Formula	Space group	Case	Method	Result	lab value
CsMgBiCl6	P312	at 3 GPa	HSE	theoretical lowest direct band-gap energy E_dir 4.872 eV; median of the optical transition energies 10.30 eV	-
NaLaO2 (sodium lanthanum oxide)	I41/amd	-	HSE	theoretical lowest direct band-gap energy E_dir 4.649 eV	-
PbClI	P4/nmm	-	HSE	theoretical lowest direct band-gap energy E_dir 3.557 eV	-
C34H42N6NiS4	P-1	-	r2SCANh	theoretical lowest direct band-gap energy E_dir 1.193 eV	-
InN (indium nitride)	-	+3% [11-20]/[1-100] shear strain	HSE	theoretical lowest direct band-gap energy E_dir 0.666 eV; total energy per atom referenced to zero strain 2.670 meV per atom; shearing stress (τ) 1.878 GPa	unstrained InN (P63mc): band gap 0.7 eV (approximate)
In4AlP4Sb	Imm2	biaxially strained by +3% in the (001) plane, cell otherwise fixed	HSE	theoretical lowest direct band-gap energy E_dir 0.730 eV; median of the optical transition energies 4.306 eV	-
InAl2BN4	Cm	-	LAK	theoretical lowest direct band-gap energy E_dir 2.847 eV	-
PdSe6Br2	P-1	-	B3LYP	theoretical lowest direct band-gap energy E_dir 1.855 eV	-
Ga4Si2TeSe	I-4	at 1 GPa	GGA-PBEsol	theoretical lowest direct band-gap energy E_dir 0.705 eV	-
Kr (krypton)	Fm-3m	-	HISS	theoretical lowest direct band-gap energy E_dir 9.276 eV	Kr (solid, Fm-3m): band gap 11.6 eV (single crystal)
C5H9F4Hg2NO2	P1	-	HSE06+D3	theoretical lowest direct band-gap energy E_dir 4.065 eV	-
Cd3S2Se	P63mc	at 2 GPa	evGW@r2SCAN	theoretical lowest direct band-gap energy E_dir 2.093 eV; median of the optical transition energies 6.922 eV	-